[HSE06] InYAl4 (P-3m1): density of states N(E) averaged over approximately EF ± 0.4 eV = 0.433 states/eV per atom
[HSE06] Rb2InBiI6 (R3), P = 1 GPa: lowest zone-centre optic mode frequency (negative when imaginary) = 20.12 cm⁻¹
[r²SCAN] rock-salt indium nitride (Fm-3m), (110) biaxial strain, ε = -2.4%: lowest zone-centre optic mode frequency (negative when imaginary) = 286.0 cm⁻¹
[r²SCAN] Mg2HfTiO6 (R3), -1.5% uniaxial strain along [0001]: strain energy per atom = 1.845 meV atom⁻¹, uniaxial tensile stress (negative in compression) = -3.648 GPa
[HSE06] KAgO2 (C2/c): computed electronic band gap = 2.87 eV
[vdW-DF-cx] Y2AuZn (Pm): density of states N(E) averaged over approximately EF ± 0.2 eV = 0.826 states/eV per atom, ⟨vF⟩ = 2.730 10⁵ m/s
[PET-OMAD-S+D3(BJ) (machine-learned potential)] CaZn2PBr3 (Pm): lowest zone-centre optic mode frequency (negative when imaginary) = 47.90 cm⁻¹
[N12] AgAlSiS4 (I-4): reciprocal of the direction-averaged inverse hole effective mass = 1.562 m_e, Hill shear modulus = 20.50 GPa, Young's modulus (Voigt–Reuss–Hill average) = 52.94 GPa, elastic constant C11 = 63.06 GPa, elastic constant C12 = 22.47 GPa